Calculated properties

## CuZnGa (F-43m)
DFT (r2SCAN) results
abs. cross section per particle volume (small sphere in water, 400–700 nm): 14 μm²/μm³
abs. cross section per particle volume (small sphere in water, 700–1350 nm): 1.1 μm²/μm³

## Y3In11 (Immm)
DFT (r2SCAN) results
abs. cross section per particle volume (small sphere in water, 400–700 nm): 10 μm²/μm³
abs. cross section per particle volume (small sphere in water, 700–1350 nm): 3.0 μm²/μm³